- C (Fd-3m), Na on C's site, charge +1, 2 unpaired electrons: PBEsol (remark: its small supercell probably lowers the symmetry; rough, as its spin state depends on the k-points; sensitive to a small gap between the defect's levels) stretching force constant between Na and C (the nearest C) 17.2 eV/Å², stretching force constant between Na and C (the 2nd to 4th nearest C) 16.0 eV/Å²